DFT results

## Ru₂Al₃ [I4/mmm, #139], free-standing [110] nanowire (d = 0.77 nm), wire stoichiometry Al₉Ru₆, 15 atoms in the 1D unit cell
r2SCAN meta-GGA results
bond deficit of the ideal cut normalised to the bulk bond count (r_cut = 3.18 Å): 34 %
ratio of undercoordinated to total atoms N_uc/N_tot for the ideal bulk truncation: 93 %

## NiSi [Pnma, #62], arsenic–carbon pair, where arsenic replaces silicon and carbon is displaced from the center of a vacant nickel site,, MnP-type, 96-site supercell, r = 3.41 Å (lattice-site spacing 3.93 Å), sharing 1 host neighbour(s), C environment 4 Si, 1 Ni
r2SCAN meta-GGA results
minimum C-Si distance: 1.89 Å
off-center displacement of C: 0.92 Å

## amorphous In-Ga-Zn oxide (In:Ga:Zn = 1:4:1), Ga atom (bonded to 5 O at 1.87 to 2.13 Å), defect-free, quenched sample 5
r2SCAN with semicore states results
remark: such values missed their lab check; a learned potential made the glass
NQCC C_Q for Ga-71: -14.7 MHz

## amorphous ternary oxide containing indium and gallium in a mole ratio of 3 to 1, O atom (bonded to 4 In; 3.00 Å from the defect) at an O vacancy (charge 0; the missing O was bonded to 4 In; nearest metals In at 1.7 Å, In at 2.3 Å, In at 2.6 Å, In at 2.7 Å and Ga at 2.9 Å)
r2SCAN meta-GGA results
remark: not checked against measurements; a learned potential made the glass; it may ionize in a larger cell; with the core hole its sign may differ
initial-state O 1s core-level binding energy shift relative to the O average in the defect-free film: -0.10 eV
initial-state O 1s core-level binding energy shift relative to the same atom in the defect-free structure: -0.23 eV

## sodium- and yttrium-codoped wurtzite ZnO, with 8.33% and 8.33% of cation sites occupied, respectively, stress-free, one Zn₄₀Na₄Y₄O₄₈ SQS, homogeneous ferroelectric reversal along the path through the layered-hexagonal nonpolar reference
DFT-LDA results
remark: not checked against measurements
transition-state energy for polarization switching, relative to the initial polar state: 71.6 meV per formula unit
E_reversed − E_initial (dopants fixed in place): 1.7 meV per formula unit
P_s along c (ΔP/2): 75.8 μC cm⁻²

## IrSi [Pnma, #62], diffusion of interstitial helium, kick-out path (He onto the Si site, Si ejected), highest saddle in the [010] direction, He bonded to 4 Si and 6 Ir, with off-lattice host Si
r2SCAN meta-GGA results
remark: rough, from a coarse k-mesh
relaxation volume: 8.4 Å3

## shorted W(110)/w-Al₀.₆₇Sc₀.₃₃N(0001)/Al(111) stack, listed bottom/film/top, 8 cation planes thick, ordered alloy with zigzag chains of the rarer cation, bcc W and fcc Al strained to fit the film, abrupt single-domain model, at the bottom electrode
RPBE on r2SCAN+rVV10 geometries results
remark: the same calculation in r2SCAN+rVV10 missed its lab check; an electrode reconstructed; includes any change in the interface's bonding
Φ_n(P away from electrode) − Φ_n(P toward electrode): -0.56 eV

## Ti diffusion along the Σ17 (530)[001] symmetric tilt grain boundary in bcc Mo
r2SCAN meta-GGA results
remark: this method missed its lab check
segregation energy relative to the most stable site in bulk Mo (negative = favourable): 0.09 eV

## baddeleyite-type HfO₂, complex of a scandium atom occupying a hafnium lattice site and a tin atom occupying a hafnium lattice site, charge 0, spin 1/2, about C1 symmetry, nucleus: O with 2 Hf at 2.14 to 2.23 Å and 1 Sc at 2.19 Å, with the most spin
PBEsol on HSE06 geometries results
¹⁷O hyperfine coupling (A_xx + A_yy + A_zz)/3: -18.3 MHz
¹⁷O dipolar hyperfine coupling T (A∥ = a_iso + 2T): -71.9 MHz
C_Q(¹⁷O): -7.64 MHz
spin-up minus spin-down electron count in the atom's Voronoi cell: 0.494 electrons

## Al_4 adsorbed on pristine rutile TiO₂(110), best structure from the search, no reaction with the substrate
GGA-PBEsol results
remark: the same calculation in r2SCAN+rVV10 missed its lab check; an atom lies within the surface; the lowest form lies wholly beneath the top layer; the intact adatom is only metastable; the program warned about an electronic state; depends on the slab's thickness
−E_form per atom of the adsorbed cluster, relative to isolated adatoms (positive = stable): -0.56 eV
detachment energy of one atom to an isolated adatom: -0.93 eV

## substitutional nitrogen (N_O) near the interface in an amorphous Al₂O₃-on-InGa₃Zn₂O₈ stack, both layers amorphous, 1.2 Å from interface 1 in a-Al₂O₃, coordinated by 2 Al and 1 Ga
r2SCAN meta-GGA results
remark: one site in one model; shallow levels aren't counted; a charge that is stable in HSE06 wasn't tried in r2SCAN
thermodynamically stable charge state with E_F at the valence band maximum of amorphous InGa₃Zn₂O₈: 1 e
equilibrium charge state at E_F = E_C in a-InGa₃Zn₂O₈: -1 e

## CCCHCHCC(ads) → CCHCHCC(ads) + C(ads) on Rh(100)
non-spin-polarized r2SCAN+rVV10//rev-vdW-DF2 in VASP results
remark: the same calculation in rev-vdW-DF2 missed its lab check; these minima needn't be the lowest
forward energy barrier measured from the nearest reactant-side minimum along the reaction path: 1.152 eV
transition-state energy relative to the local minimum just after it on the reaction path: 0.817 eV

## SiH₃SiH₂ adsorbed on a Co/Si-terminated CoSi(100) slab already carrying 0.6 iPr-dad per nm², 1.56 nm² cell, iPr-dad: 1,4-diisopropyl-1,4-diazabutadiene
r2SCAN+rVV10//rev-vdW-DF2 results
remark: the same calculation in rev-vdW-DF2 missed its lab check on clean surfaces; the slab's lower magnetic state isn't used; the clean surface's cell may differ in width
change in adsorption energy relative to the clean surface (positive = weaker binding): -0.18 eV

## 4H-SiC(112̄0) with an overlayer of SiO₂, Si atom (bonded to 3 C at 1.89 to 1.95 Å and 1 Si at 2.46 Å; 1.8 Å from the defect's centre; 6.7 Å into the 4H-SiC from the interface) at a C vacancy (charge -2; 6.9 Å into the 4H-SiC from the interface) in a stack
PBEsol ΔSCF on HSE06 geometries results
remark: atoms' shifts narrowly missed their lab check; one small model of the interface; the frozen core made Si's shifts 12% too large in test molecules
ΔBE (Si 2p, same atom, with defect minus without): -1.55 eV
contribution of initial-state effects to the silicon 2p XPS shift compared with the same atom without the defect: -1.18 eV
final-state contribution to the Si 2p core-level shift relative to the same atom without the defect: -0.37 eV

## a bilayer of GaSe-type GaInSe2 (Se-In-Ga-Se from the bottom) on GaSe-type GaInSe2 (Se-Ga-In-Se from the bottom) in AbbA BccB stacking, sites lettered from the bottom, anions in capitals
r2SCAN+rVV10 results
remark: not checked against measurements
energy of the top of the valence band measured from the vacuum level on the upper side, at 0.18 of the distance from Γ to K: -5.747 eV
fraction of the VBM state localized on layer 1 from the bottom: 50 %
fraction of the VBM state localized on layer 2 from the bottom: 50 %
conduction band minimum at Γ relative to the top vacuum level: -4.199 eV
share of the CBM partial charge density in layer 1 from the bottom: 50 %
share of the CBM partial charge density in layer 2 from the bottom: 50 %

## θ-TaN(0001) with a full layer of NH in the next N sites and adsorbed C₂H₄, molecular adsorption, coverage 1.12 nm⁻²
rev-vdW-DF2 results
remark: not checked against measurements; an idealized termination
adsorption energy, defined as E(adsorbate/surface) − E(surface) − E(free adsorbate): -0.19 eV

## 4H-SiC, complex of a boron atom occupying a carbon lattice site and a beryllium atom occupying a silicon lattice site, most stable configuration of each charge state
HSE06 hybrid DFT results
remark: not checked against measurements
formation energy relative to the unstrained crystal at -1.5% hydrostatic volume strain, charge -2, Fermi energy at the valence band edge: 87 meV
formation energy relative to the unstrained crystal at +1.5% hydrostatic volume strain, charge -2, Fermi energy at the valence band edge: -92 meV
strain-induced shift in formation energy under -2% in-plane biaxial strain on (001), q = -2, E_F = E_VBM: -18 meV
strain-induced shift in formation energy under +2% in-plane biaxial strain on (001), q = -2, E_F = E_VBM: -401 meV
E_form(ε = -1%) − E_form(ε = 0), uniaxial σ ∥ [100], q = -2, E_F = E_V, lowest-energy orientation: -121 meV
E_form(ε = +1%) − E_form(ε = 0), uniaxial σ ∥ [100], q = -2, E_F = E_V, lowest-energy orientation: -139 meV

## pristine Cu(111), C atom (bonded to 3 H and C) of intact adsorbed RuCpEt(CO)2, surface coverage 1.14 nm⁻²
r2SCAN on r2SCAN+rVV10 geometries results
Bader charge on C in the ground state: 0.01 e
Bader atomic charge q(C) in the core-hole final state, hole charge counted: -1.12 e
change in adsorbate Bader electron population from the ground state to the core-hole state (overestimates electron transfer): 0.59

## hexagonal GaN, osmium atom occupying a gallium lattice site, charge 0, spin 1/2, about Cs symmetry, nucleus: Ga with 4 N at 1.95 to 1.96 Å, 3.19 Å from the atom with the most spin, mean of 2 alike
PBEsol on HSE06 geometries results
C_Q(⁶⁹Ga): -3.06 MHz
spin-up minus spin-down electron count in the atom's Voronoi cell: 0.006 electrons

## rutile SnO2 [P42/mnm], N migration by the interstitial mechanism, path: the lowest for long-range travel along one line, charge +3
HSE06 hybrid DFT results
remark: not checked against measurements
activation energy for migration: 0.68 eV
migration volume ΔV_m = ∂E_m/∂P: -2.9 Å3
slope of migration energy vs. tensile biaxial strain in the (001) plane: 37 meV/%
lower limit over orientations of the slope of hopping barrier versus tensile strain, uniaxial loading along [100]: -9 meV/%
largest (most positive) strain coefficient of the migration energy among orientations, under uniaxial tension along [100]: 24 meV/%

## Ti(CH2)(CH3) adsorbed on Si/Ti-terminated C54-TiSi2(131) (axes a < b < c)
rev-vdW-DF2 results
smallest bond length between Ti of the adsorbate and Si of the surface: 2.54 Å
shortest bond from adsorbate Ti to surface Ti: 2.90 Å
smallest bond length between C of the adsorbate and Ti of the surface: 2.11 Å
max. Ti-C bond length (adsorbate): 2.21 Å
max. C-H bond length (adsorbate): 1.12 Å

## cubic ZnS (F-43m) with a 6.25% Al fraction on the Zn sublattice (1.6×10²¹ cm⁻³), periodic charge-neutral doping, pristine r2SCAN lattice constants, SOC not included
r2SCAN meta-GGA results
remark: not checked against measurements
ΔE_VBM (doped minus undoped, host cores aligned): -0.132 eV
VBM spectral weight: 94 %
Al character of the VBM: 0.3 %
ΔE_CBM (doped minus undoped, host cores aligned): -0.094 eV
band-unfolding weight of the CBM state: 100 %
projection of the CBM state onto Al: 2.7 %

## amorphous ternary oxide containing gallium and zinc in a mole ratio of 5 to 1, O atom (neighbours Ga at 1.77 Å (which has 4 O), Ga at 1.90 Å (5 O); 3.57 Å from the defect) at an O vacancy holding one H (charge -1; as H on metal; the missing O was bonded to 3 Ga; nearest metals Ga at 1.6 Å, Ga at 2.1 Å, Ga at 2.2 Å, Zn at 3.2 Å and Ga at 3.6 Å)
HSE06 on r2SCAN geometries results
remark: such values missed their lab check; a learned potential made the glass; metals trap two of the electrons
¹⁷O quadrupole coupling constant (C_Q): -6.83 MHz
asymmetry parameter η of the electric field gradient tensor: 0.29

## a free-standing (01-11) film of 6 cation layers cut from hexagonal (P-3m1) La2O3, indexed on a 3.9 × 3.9 × 6.1 Å cell, at +2% biaxial strain, bare
HSE06 on r2SCAN+rVV10 geometries results
remark: this method missed its lab check; the k-mesh can miss a band edge
bulk-referenced ionization potential (average of the two surfaces): 5.71 eV

## aqueous cleavage of the Si-O bond of Si(OH)3-OC(O)CH3 (a cluster model of deposited SiO2) by HF with H3O⁺, associative route in 1 M pre-associated etchant with 3 extra explicit solvent waters
ωB97M-V/SMD//B3LYP-D4 results
remark: this method missed its lab check
Gibbs energy of activation at 25 °C taken as the largest increase from the reactants or any preceding minimum: 47.5 kJ mol⁻¹
log10(k_Eyring/s⁻¹) per bond at 25 °C with 1 mol/L pre-associated etchant: 4.5

## Si_2O≡Si dangling bond near the Si(001)/SiO₂ interface, 1.2 Å into the Si from interface 1, total charge 0, reaction: Si-H + HCl → Si-Cl + H2
RPBE results
remark: one path at one site in one model; the reactants have a lower arrangement; not checked against measurements
forward activation energy: 0.69 eV
reaction energy ΔE_r (E_FS − E_IS): -1.62 eV

## hydroxylated monoclinic ZrO₂ (1̄11) facet with 4.5 μ-OH groups per nm², surface Zr atom (bonded to 6 O, and to I of the adsorbate; 1.5 Å below the adsorbate-free surface's top heavy atom; one of 2 alike) beside intact adsorbed HfI4, surface coverage 0.75 nm⁻²
r2SCAN+rVV10 results
remark: a bond of the surface opens
shortest Zr-O bond distance: 2.03 Å
longest Zr–O bond: 2.31 Å
bond length between surface Zr and adsorbate I: 3.36 Å

## hexagonal WS₂ (2H, P63/mmc) with 6.25% Te occupancy of the S site (2.3×10²¹ Te atoms/cm³), layered bulk, neutral dopants in a periodic supercell, undoped r2SCAN+rVV10 lattice parameters, without SOC
r2SCAN on r2SCAN+rVV10 geometries results
remark: not checked against measurements
calculated undoped host band gap: 1.149 eV

## β-Ga₂O₃, complex of a beryllium atom occupying a gallium lattice site and interstitial lithium, most stable configuration of each charge state
HSE06 hybrid DFT results
remark: not checked against measurements
lowest eigenvalue of the elastic dipole tensor in charge state 0 (positive for lattice expansion): -7.8 eV
middle principal value of the elastic dipole tensor P_ij at q = 0 (positive = expands the crystal): -1.2 eV
largest eigenvalue of the defect force-dipole tensor at charge 0 (positive when the defect expands the lattice): 8.9 eV

## Be at an Ni site in a-Ni₅₀Zr₅₀, mean value over the sites sampled
RPBE on r2SCAN geometries results
remark: not checked against measurements; a learned potential made the glass; only 2 sites gave a value
substitutional formation energy referenced to bulk Be and bulk Ni: 0.89 eV

## H interstitial in amorphous In-Ga-Sn-Zn-O with atomic ratio In:Ga:Sn:Zn = 2:1:1:2, model 6 (145 atoms/cell), Fermi level at E_C, reservoir ½H₂
HISS results
remark: a learned potential made the glass; not checked against measurements
E_form (q = +1, most stable site): -1.19 eV
formation energy at the most stable site in charge state -1 (hydride only at charge -1): 0.39 eV

## Y_Mo–H_ad complex in free-standing monolayer 2H-MoS₂
HSE06 hybrid DFT results
remark: the same atoms are lower as another defect; such sites, shapes and spins missed their lab check
Bader charge of Y for the defect in charge state -2: 1.74 e
distance from H to the nearest S atom, charge state q = -2: 1.35 Å
height of the H atom above the outermost atomic plane (q = -2): 1.17 Å
Bader charge of H for the defect in charge state -2: 0.03 e